DFT results

r2SCAN run on amorphous InGaZnO4 quenched at 270 K/ps, O atom (bonded to 3 Ga; to 1 In and 3 Ga without the defect; 3.61 Å from the defect) at interstitial H (charge -1; as a hydroxyl; nearest metals Ga at 2.5 Å, Ga at 2.6 Å, Zn at 2.6 Å, In at 2.7 Å and Ga at 2.8 Å) (remark: such values missed their lab check; a learned potential made the glass; it may ionize in a larger cell; metals trap two of the electrons, and in HSE06 such forms are almost never as stable as charge +1; includes a lasting rearrangement of the glass) finished: oxygen-17 quadrupolar coupling C_Q = 3.27 MHz, quadrupole asymmetry parameter η = 0.03
DD-PBE0 on HSE06 geometries run on alpha-quartz silicon(IV) oxide (P3221), C–B defect pair (CSi–BSi), q = 0, S = 1/2, approximately C1 symmetry finished: total spin-up minus spin-down population of the B atoms = 0.00 electrons, total spin-up minus spin-down population of the C atoms = 0.00 electrons, total spin-up minus spin-down population of the O atoms = 1.00 electrons, total spin-up minus spin-down population of the Si atoms = 0.00 electrons